First-principles data

r²SCAN predicts that orthorhombic YSc3Cu2 (space group Pmc21, no. 26) has a N(EF) of 0.87 per eV per atom. r²SCAN gives orthorhombic Au5Al2Bi (space group Immm, no. 71) a N(EF) of 0.34 per eV per atom. r²SCAN predicts that tetragonal ScZn2Si (space group P4/mmm, no. 123) has a N(EF) of 0.25 per eV per atom. r²SCAN predicts that orthorhombic YMg2Sn3 (space group Cmmm, no. 65) has a N(EF) of 0.39 per eV per atom. r²SCAN+rVV10 gives NaAgSbBr6 (space group P312) a N(EF) of 0.59 per eV per atom. r²SCAN predicts that monoclinic Pd3Pt7Cu2 (space group P2/m, no. 10) has a N(EF) of 1.27 per eV per atom. r²SCAN predicts that CaP3 (space group C2/m) has a N(EF) of 0.013 per eV per atom. r²SCAN predicts that trigonal AgGaAl (space group P3m1, no. 156) has a N(EF) of 0.25 per eV per atom. r²SCAN gives hexagonal Sc2PTe (space group P63/mmc, no. 194) a N(EF) of 0.50 per eV per atom. r²SCAN predicts that LaHfTaIr2 (space group I-4m2) has a N(EF) of 0.56 per eV per atom. r²SCAN predicts that Ta3Mo2Mn (space group Cmmm) has a N(EF) of 0.59 per eV per atom. r²SCAN predicts that monoclinic Cu3Ga2 (space group C2/m, no. 12) has a N(EF) of 0.26 per eV per atom.